Simulation summary

At the PBE0-D3(BJ)//ωB97X-D3(BJ) level, gaseous WF(OH) (name: fluoro(hydroxo)tungsten) (remark: not checked against measurements; a ground state's spin is unsure) shows an ionization energy without geometry relaxation of 7.54 eV, an adiabatic ionization energy of 7.47 eV, a vertical electron affinity of 0.60 eV and an adiabatic electron affinity Eea of 0.82 eV.
At the HSE06 ΔSCF on r2SCAN geometries level, an indium–phosphorus divacancy (VIn–VP) in zinc blende indium(III) phosphide (F-43m, cubic) (charge 0, atom: In with 3 P at 2.49 to 2.52 Å, 3.1 Å from the defect) (remark: such values missed their lab check, which had only other elements; one k-point can split like atoms by about 0.3 eV) shows a ΔBE(In 3d) vs. defect-free bulk of 0.77 eV.
According to r2SCAN-D4/SMD//B3LYP-D4, the aqueous cleavage of the In-As bond of In(OH)2(H2O)-AsH2 (a cluster model of InAs) by water (helped by NH3) (3 further explicit waters, etchant at 1 mol/L, an alternative to the lowest path found, hydrolysis) (remark: this method missed its lab check; the metal has fewer neighbors than in many solids, so may react far more easily than its film; the metal may hold too few waters; ωB97M-V's barriers on metals are below measured ones) has a ΔG‡(25 °C, largest rise from reactants or any earlier minimum) of 105.0 kJ/mol.
At the r²SCAN level, Pd2PbBi (Cm, monoclinic) (r2SCAN structure, axes c < a < b) shows a resistivity × mean free path (constant MFP, based on direction-averaged conductivity) of 19.7 ×10⁻¹⁶ Ω m².
At the ωB97M-V/SMD//B3LYP-D4 with no outer waters level, the [In(C2O4)2(H2O)2]⁻ anion in water (distorted octahedral, singlet, ligand bound by 4 carboxyl O; ligand, in any protonation state: oxalate) shows a lowest Wiberg bond index (WBI) among the In–carboxyl O bonds of 0.36, a WBI_max for In–O(carboxyl) of 0.37 and an In–OH2 Wiberg bond index of 0.28.
According to r2SCAN+rVV10, a P4mm PbTiO3(001) ferroelectric capacitor with SrO-terminated SrRuO3(001) top and bottom electrodes in short circuit (17 cation planes thick, ending in TiO2, cubic perovskite SrRuO3 strained to fit the film, abrupt single-domain model, with Sn in place of all the outermost cations at its top interface, polarized away from the top interface, planes counted from the interface that the polarization points away from) (remark: not checked against measurements) has an out-of-plane polar offset Δz(cation–anion) at cation plane 13 of 0.21 Å, an out-of-plane polar offset Δz(cation–anion) at cation plane 14 of 0.25 Å, an out-of-plane polar offset Δz(cation–anion) at cation plane 15 of 0.20 Å, an out-of-plane polar offset Δz(cation–anion) at cation plane 16 of 0.25 Å and an out-of-plane polar offset Δz(cation–anion) at cation plane 17 of 0.16 Å.
At the RPBE//r2SCAN+rVV10 level, the reaction N-H* + ZrCp(NMe2)3 → N-Zr(C5H5)(NMe2)2* + HNMe2 (first ligand exchange) on β-Si3N4(0001), surface coverage 6.0 NH2 nm⁻² and 6.0 NH nm⁻² (1.50 nm² cell) (remark: not checked against measurements) shows a pre-reaction adsorption energy, negative when bound of 0.51 eV, a ΔE_rxn from the separated reactants to the separated products of 0.65 eV, a reaction energy ΔE, separated reactants → separated products, at the most favorable site found of 0.66 eV and a ΔE_rxn from the separated reactants to the adsorbed products, prior to desorption of 2.33 eV.
At the harmonic transition-state theory on r2SCAN+rVV10//rev-vdW-DF2 level, CH2CCCHCH2CHC* dissociation into CCHCH2CHC* and CH2C* on Ir(111) (remark: the same calculation in rev-vdW-DF2 missed its lab check on barriers) shows a log10 kf(200 °C) in s⁻¹ of 5.3, a log10 kf(300 °C) in s⁻¹ of 6.7, a log10 kf(400 °C) in s⁻¹ of 7.7 and a log10 of the reverse rate constant in s⁻¹ at 300 °C, per site at unit coverages of -3.8.
At the transition-state theory on rev-vdW-DF2//r2SCAN+rVV10 level, the reaction Hf(NMe2)4 → Hf(NMe2)3* + NMe2* (Hf(NMe2)4 = tetrakis(dimethylamido)hafnium) at a full inhibitor layer of methoxytrimethylsilane (bound by SiMe3(OMe) → SiC4H11O* + ½ H2; 2.7 per nm²) on W(110) (clean surface) (1.48 nm² cell, gas at 10 Pa) (remark: not checked against measurements; the inhibitors move aside, over an unknown barrier; the product can fall back, so it assumes a further step that takes 1 s; with estimated vibrations) shows a log10(r_net / s⁻¹) per site at 150 °C, competing reactions neglected of -28.9, a log10(r_net / s⁻¹) per site at 250 °C, competing reactions neglected of -24.7 and a log10(r_net / s⁻¹) per site at 350 °C, competing reactions neglected of -22.9.
According to r2SCAN+rVV10, wurtzite Al0.75Sc0.25N with Zr on 6.25% of the cation sites and compensating vacancies on 2.08% of the cation sites ((0001) film at +1% biaxial strain, one quasi-random Al32Sc12Zr3N48 cell) has an average Z*_Born(Al) for directions perpendicular to c of 2.65 e, a mean Z*33 of Al (3 ∥ c) of 2.79 e, an average Z*_Born(Sc) for directions perpendicular to c of 2.99 e, a mean Z*33 of Sc (3 ∥ c) of 3.42 e, an average Z*_Born(Zr) for directions perpendicular to c of 3.86 e and a mean Z*33 of Zr (3 ∥ c) of 4.67 e.
At the rev-vdW-DF2 on r2SCAN+rVV10 geometries level, isolated W atom on defective free-standing ML 1H-MoSe2 (one V_Se, upper Se sublayer) (remark: the same calculation in r2SCAN+rVV10 missed its lab check; a lower state that displaces an atom of the sheet isn't counted) shows a binding strength at the deepest site, measured from the isolated atom (positive if bound) of 5.51 eV and a lowest-energy-site energy with respect to an adatom on the pristine monolayer of -3.77 eV.
At the B2GP-PLYP-D3(BJ)//ωB97X-D3(BJ) level, gaseous Fe(CO)4(NH3) (name: amminetetracarbonyliron) (remark: not checked against measurements; the double hybrid and the other functionals disagree; spin-contaminated) shows an adiabatic electron affinity (AEA) with the anion as a loose complex of fragments of -0.07 eV.
According to DD-r2SCAN + one-dimensional multiphonon theory with HSE06 coupling, sulfur substituting for oxygen (SO) in baddeleyite (zirconium dioxide) (on the O site with 3 Zr neighbours at a mean 2.09 Å, net spin 1 μB at charge +3 and 0 μB at charge +2, in a metastable form at charge +2) (remark: it has rearranged away from the named sites; one charge is never the lowest (negative U); the host also self-traps holes; the repulsion is overstated; such values missed their lab check badly, and real capture can be far faster) has a hole capture cross-section σp at 300 K via direct multiphonon emission, defect charge q = +2 before capture of 7.8e-20 cm².
At the r2SCAN+rVV10//rev-vdW-DF2 level, the reaction Ta(N(CH3)2)5(g) + 2/3 Si3H8(g) → TaSi2(s) + 5 CH3NCH2(g) + 31/6 H2(g) (remark: this method missed its lab check, putting depositions too far uphill) shows a ΔE_elec of reaction of 5.88 eV, a reaction free energy at 200 °C with each gas at 1 bar of -0.73 eV, a reaction free energy at 300 °C with each gas at 1 bar of -1.90 eV and a reaction free energy at 400 °C with each gas at 1 bar of -3.08 eV.
At the dielectric-dependent range-separated hybrid r2SCAN level, N replacing one Se atom in an isolated Janus MoSSe monolayer of 2H type shows a highest accessible stable charge state q of 1 e and a most negative thermodynamically stable charge of -1 e.
At the r2SCAN+rVV10 level, the reaction [C4H4N]* + Mo(CO)6 → [C4H4N]Mo(CO)5* + CO at a full inhibitor layer of pyrrole (bound by pyrrole → C4H4N* + ½ H2; 4.6 per nm²) on bare Mo(110) (1.54 nm² cell) shows a reacting Mo-N distance at the transition state of 3.32 Å and a reacting Mo-C distance at the transition state of 3.05 Å.
According to PBEsol, the Σ5 (210)[001] symmetric tilt grain boundary in fcc Cu (pulled along its normal at 0 K with the lateral lattice held, 30-site bicrystal 3.6 Å across at its narrowest with boundaries 12 Å apart, 520 eV cutoff) (remark: not checked against measurements; usually a few % past an instability) has an ideal tensile strength (maximum normal stress) of 21.4 GPa.
At the LDA level, a perovskite cell of 8 SrTiO3 units with 4 of its strontium atoms replaced by calcium (one quasi-random cell, (001) film at -3% biaxial strain, space group P42mc, pseudocubic axes a ≤ b) (remark: not checked against measurements; the perovskite cell's tilts and polarity may come from its cation order; for one orientation of the dopants) shows a mean metal–anion–metal bridging angle between octahedra of 158.1 deg.
At the RPBE//r2SCAN+rVV10 level, the reaction InCl(g) → InCl* (adsorption of a growth species) on pristine AlAs(110) (1.36 nm² cell) (remark: not checked against measurements) shows an adsorption energy (negative if bound) of -0.94 eV.
At the transition-state theory on HSE06-D3(BJ)//r2SCAN+rVV10 level, the etch step (*Ge)2GeF2 + HF(g) → (*Ge)GeF3 + *GeH (HF breaking the Ge-Ge back bond; once the site has reacted with 1 HF) on (100) germanium with a 2×1 dimer reconstruction and every dimer atom singly H-terminated (1.28 nm² cell) (remark: r2SCAN+rVV10 missed its lab check on barriers) shows a log₁₀[r(1 Torr, 25 °C)/s⁻¹] for reaction from the gas phase (r per free site) of -22.7, a log₁₀[r(1 Torr, 250 °C)/s⁻¹] for reaction from the gas phase (r per free site) of -11.6, a log₁₀[r(1 Torr, 600 °C)/s⁻¹] for reaction from the gas phase (r per free site) of -5.5, a log₁₀ of the surface reaction rate constant k (s⁻¹) from the adsorbed state at 25 °C of -19.3, a log₁₀ of the surface reaction rate constant k (s⁻¹) from the adsorbed state at 250 °C of -5.6 and a log₁₀ of the surface reaction rate constant k (s⁻¹) from the adsorbed state at 600 °C of 1.8.
According to HSE06 on r2SCAN geometries, substitutional Co on the Si site at the interstitial-type Frank partial dislocation in silicon (Fd-3m, cubic) (Burgers vector 1/3⟨111⟩, line along ⟨110⟩, fault plane (111), core structure: 5/7 ring, with every atom fourfold, one defect per 15.4 Å of line) (remark: not checked against measurements) has a ground-state charge of the core-segregated defect with EF at the middle of the band gap of 0.00 e, a ground-state charge of the defect in bulk material away from the dislocation, EF at the middle of the band gap of -1 e, a charge transition level ε(+1/0) at the dislocation core, relative to the bulk VBM of 0.25 eV, a (+1/0) transition level above the bulk valence band maximum for the defect in bulk material of 0.16 eV, a (0/-1) transition level above the bulk valence band maximum for the defect in bulk material of 0.53 eV and a (-1/-2) transition level above the bulk valence band maximum for the defect in bulk material of 0.93 eV.
According to r2SCAN-D4/SMD//B3LYP-D4, Si–Si oxidation by HO2⁻(aq) in silicon modeled as the SiH2(OH)-SiF3 cluster (3 further explicit waters, etchant at 1 mol/L, an alternative to the lowest path found, multistep oxidation) (remark: this method missed its lab check) has a ΔG‡(25 °C, largest rise from reactants or any earlier minimum) of 11.2 kJ/mol.
At the r²SCAN level, mercury substituting for silicon (HgSi) in α-quartz silicon dioxide (P3221, trigonal) (in its lowest form at each charge) (remark: not checked against measurements) shows a charge-state -1 relaxation volume, Fermi level pinned to the valence band edge of 22.4 Å3 and an Ω_rel for q = -1 with EF at the conduction-band minimum of 7.5 Å3.
At the PBEsol level, SrTiO3 perovskite ((110) film at +1% biaxial strain, space group Cc, pseudocubic axes a ≤ b) (remark: not checked against measurements; the cell is polar, so this may be a frozen ferroelectric's response; omits the quantum motion that keeps real SrTiO3 non-polar) shows a polarization P from ionic displacements and formal charges of 17.7 μC cm⁻².
According to PBE0-D3(BJ)/SMD//B3LYP-D4, H3O⁺-mediated Ge–O bond hydrolysis in Ge(OH)F2–OGe(OH)3 (GeO2 cluster model) in aqueous solution (3 further explicit waters, etchant at 1 mol/L, associative path) (remark: this method missed its lab check; probably too high, as the hydronium must stay beside the bond) has a ΔG‡(25 °C, largest rise from reactants or any earlier minimum) of 57.7 kJ/mol and a lg(k/s⁻¹) per bond from Eyring theory at 25 °C and c(etchant) = 1 mol/L of 2.7.
At the r²SCAN level, a Zn atom (bonded to 4 O; 3.45 Å from the defect) at an O vacancy (charge 0; the missing O was bonded to 3 In and 1 Zn; nearest metals Zn at 1.9 Å, In at 2.1 Å, In at 2.2 Å, In at 2.7 Å and Zn at 3.3 Å) in amorphous In-Zn oxide (In:Zn = 1:1) (remark: such values missed their lab check; a learned potential made the glass; the structure isn't a minimum in HSE06; it may ionize in a larger cell) shows an electric quadrupole interaction constant C_Q(⁶⁷Zn) of 11.3 MHz and an EFG tensor asymmetry of 0.50.
According to HSE06 on r2SCAN geometries, a Zn atom (bonded to 5 O; to 4 O without the defect; 3.64 Å from the defect) at an O vacancy (charge +2; the missing O was bonded to 1 In and 3 Zn; nearest metals In at 1.6 Å, Zn at 2.5 Å, Zn at 2.5 Å, Zn at 2.7 Å and Ga at 3.0 Å) in a-In–Ga–Zn–O with cation ratio In:Ga:Zn = 1:1:4 (remark: such values missed their lab check; a learned potential made the glass; the sign means little, as η is near 1) has an electric quadrupole interaction constant C_Q(⁶⁷Zn) of 18.7 MHz.
At the a mean-field microkinetic model on rev-vdW-DF2 (worse than guessing on published processes) level, thermal ALD of Ru on Ru(0001) from Ru(CO)5, then O2, then NH3 (doses: 10 Pa for 2 s then 100 Pa for 10 s then 100 Pa for 10 s, with 5 s purges) (remark: this model missed its lab check; the model has no sink for the precursor's carbon, so any that stays limits growth; rests on which adsorbates are assumed to crowd each other; the precursor may go on decomposing, so the real window may end far lower; the film may be impure) shows a bottom of the ALD process temperature window, scan of 50–400 °C of 50 °C.
At the B2GP-PLYP-D3(BJ)//ωB97X-D3(BJ) level, the gas-phase dissociative ionization e⁻ + AsMe2(iPr) → AsMe(iPr)⁺ + CH3 + 2 e⁻ (remark: not checked against measurements) shows a reaction threshold energy from thermochemistry at 0 K of 10.09 eV.
According to r2SCAN-D4//ωB97X-D3(BJ), the reaction SiHFBrI(g) + e⁻ → SiFBrI⁺(g) + H(g) + 2e⁻ (remark: not checked against measurements) has a reaction threshold energy from thermochemistry at 0 K of 11.43 eV.
According to CCSD(T)//ωB97X-D3(BJ), the addition channel of the gas-phase MoO2I2 + H2O reaction leading to MoO(OH)2I2 (remark: not checked against measurements; its basis overbinds saddles with such heavy atoms, so the barrier is probably too low) has a ΔH‡(298 K) relative to separated reactants on the singlet surface of 83.7 kJ/mol.
At the r²SCAN level, an O atom (bonded to 2 In and 1 Ga; 2.85 Å from the defect) at an O vacancy holding two H (charge +2; as one H on metal and a hydroxyl; the missing O was bonded to 2 Ga and 1 Zn; nearest metals Ga at 1.8 Å, Ga at 1.9 Å, Zn at 2.5 Å, Zn at 3.9 Å and Ga at 3.9 Å) in amorphous InGaZnO4 (a-InGaZnO4) (remark: not checked against measurements; a learned potential made the glass; without the cell's charged background, about 0.2 eV higher per unit of positive charge; with the core hole its sign may differ) shows an O 1s binding energy shift in the initial-state approximation, relative to the O mean in the pristine film of 0.13 eV and an initial-state O 1s core-level shift (CLS) from the same atom's binding energy in the pristine structure of 0.25 eV.